Computed values

When Cr1 Rb1 S2 (space group R3m, no. 160) (biaxially strained by +2% in the (10-10) plane) is calculated with DFT (LDA), the net spin moment is 0.75 μB/atom.